{"formula": "cubic Mn2VAl (110) surface", "sg": "No. 225", "xc": "DFT (r2SCAN)", "surface energy σ [J/m^2]": 1.94}
{"formula": "monoclinic Ca3LaNi2", "sg": "No. 12", "xc": "DFT (r2SCAN)", "bulk modulus [GPa]": 26}
{"formula": "rhombohedral Hf2Co17", "sg": "No. 166", "xc": "DFT (r2SCAN)", "largest local moment [μB]": 1.91, "volume magnetization μ_0M [T]": 1.42, "magnitude of the spin polarization at the Fermi level [%]": 50, "energetic preference for ferromagnetism over the lowest-lying alternative ordering [meV per magnetic atom]": 182}
{"formula": "hexagonal DyMgIn", "sg": "No. 189", "xc": "DFT (r2SCAN)", "remark": "4f levels left out", "computed VBM–CBM gap [eV]": 0.00}
{"formula": "orthorhombic Zr4Zn2O (021) surface", "sg": "No. 55", "xc": "DFT (r2SCAN)", "work function [eV]": 3.54}
{"formula": "Sr3Ga2O6", "sg": "I4/mmm", "case": "(001) surface", "xc": "r2SCAN+rVV10", "valence band maximum below the vacuum level [eV]": 4.32}
{"formula": "cubic SrCu3Mn4O12", "sg": "No. 204", "xc": "r2SCAN+U", "formation energy [eV per atom]": -1.71}
{"formula": "rhombohedral Na3Nd5Se8", "sg": "No. 166", "xc": "DFT (r2SCAN)", "D_calc [g/cm^3]": 5.52, "energy relative to competing phases [meV per atom]": 5, "DOS at E_F [per eV per atom]": 0.26}
{"formula": "Cd4ZnO5", "sg": "Cmc21", "case": "temperature: 300", "xc": "PET-OMAD, anharmonic (SCPH), on a structure that the potential relaxed and DFT didn't", "lowest static phonon frequency in the supercell at 300 K (SCPH, machine-learned potential) [cm^-1]": 26, "SCPH static frequency of the lowest cell-doubling phonon at 300 K with an MLIP [cm^-1]": 30, "anharmonicity score σ^A with quantum zero-point fluctuations at 300 K from SCPH using an MLIP": 0.30, "vibrational free energy at 300 K from SCPH with a machine-learned potential [meV per atom]": 0.9, "SCPH stabilisation temperature with a machine-learned force field [K]": 0.0, "MLIP-based SCPH anharmonicity σ at T = 300 K excluding zero-point fluctuations": 0.28}
{"formula": "orthorhombic Mn3Co3Ga2", "sg": "No. 47", "xc": "DFT (r2SCAN)", "remark": "the magnetic order is undecided", "largest local moment [μB]": 3.58, "volume magnetization μ_0M [T]": 1.75, "magnitude of the spin polarization at the Fermi level [%]": 22, "energetic preference for ferromagnetism over the lowest-lying alternative ordering [meV per magnetic atom]": 2}
{"formula": "tetragonal YIn(PO4)2", "sg": "No. 119", "xc": "G0W0@r2SCAN (with r2SCAN's spin-orbit coupling added)", "computed direct QP gap (G₀W₀+SOC) [eV]": 6.42, "computed offset of the smallest direct gap above the band gap in G0W0 with SOC [eV]": 0.00}
{"formula": "full-Heusler Co2MnSn (210) surface", "xc": "DFT-PBEsol", "surface energy σ [J/m^2]": 2.27}
{"formula": "tetragonal Fe7Ga", "sg": "No. 139", "xc": "PBEsol+DMFT at 600 K with a fixed double counting, paramagnetic", "DMFT-calculated electronic gap of the paramagnet [eV]": 0.0, "largest single-axis instantaneous local moment from dynamical mean-field theory [μB]": 2.62, "maximum single-axis long-lived local moment of the paramagnetic phase from DMFT [μB]": 2.33}
{"formula": "hexagonal Fe3NiP2", "sg": "No. 189", "xc": "DFT (r2SCAN)", "average volume per atom [A^3/atom]": 11.0}
{"formula": "monoclinic Ga2Te3 (gallium sesquitelluride)", "sg": "No. 9", "case": "(010) slab", "xc": "r2SCAN+rVV10", "valence band maximum below the vacuum level [eV]": 5.09}
{"formula": "monoclinic Cd2Ge2As3P (100) surface", "sg": "No. 5", "xc": "DFT (r2SCAN)", "surface energy σ [J/m^2]": 0.69}
{"formula": "vulcanite CuTe", "sg": "Pmmn", "xc": "r2SCAN+rVV10", "D_calc [g/cm^3]": 6.99, "cohesive energy (E_coh) [eV per atom]": 3.39, "DOS at E_F [per eV per atom]": 0.355, "measured": "density = 7.09 g/cm³ (orthorhombic, 298 K), cohesive energy = 578 kJ/mol (heats of formation)"}
{"formula": "rhombohedral CaTiAs2", "sg": "No. 166", "xc": "DFT (r2SCAN)", "average volume per atom [A^3/atom]": 21.2}
{"formula": "wurtzite aluminium nitride", "sg": "No. 186", "xc": "hybrid DFT (HSE06)", "computed minimum vertical gap between the valence and conduction bands [eV]": 5.63, "measured": "band gap = 6.2 eV (2H, 300 K)"}
{"formula": "SrGa2", "sg": "P6/mmm", "xc": "DFT (r2SCAN)", "bulk modulus [GPa]": 48}
{"formula": "rhombohedral SrNi4O8", "sg": "No. 166", "xc": "r2SCAN+U", "bulk modulus [GPa]": 102}
{"formula": "monoclinic Zr3AsTe3", "sg": "No. 11", "xc": "DFT (r2SCAN)", "average volume per atom [A^3/atom]": 26.4}
{"formula": "Sr3B2S6", "sg": "C2/c", "xc": "r2SCAN+rVV10", "net magnetic moment μ [μB/atom]": 0.00}
{"formula": "Cd3BeTe4", "sg": "I-42m", "xc": "GW (G0W0@HSE06)", "computed VBM–CBM gap [eV]": 2.50}